Simulation summary

| crystal | symmetry | functional | remark | formation energy [eV atom⁻¹] |
|---|---|---|---|---|
| Ti₂CrCN₂ | P3m1, No. 156 | GGA-PBE | - | -1.08 |
| ZrSSe | P3m1, No. 156 | GGA-PBEsol | doubtful: it includes the strain energy of another functional's geometry | -1.45 |
| TaMo3As4 | P-6m2 | GGA-PBEsol | - | -0.36 |
| BaB₂CrO₆ | R-3, No. 148 | PBE+U | - | -2.75 |